- trigonal In₂GaTe₃ (P3̄m1, No. 164): DFT-PBEsol lowest zone-centre optic mode frequency (negative when imaginary) 60.97 cm⁻¹, phonon resistivity ρph perpendicular to c at T = 300 K 22.66 micro-ohm cm, phonon-limited electrical resistivity ρc at 300 K 22.52 micro-ohm cm, electron-phonon coupling constant λ 0.623, electron MFP at 300 K 6.192 nm
- MgTe (F-43m), +0.8% biaxial strain in the (001) plane: DFT-PBEsol lowest zone-centre optic mode frequency (negative when imaginary) 236.3 cm⁻¹, average high-frequency dielectric constant 5.649, zero-frequency electronic refractive index (directional average) 2.377, birefringence n∥ − n⊥ relative to the optic axis -0.007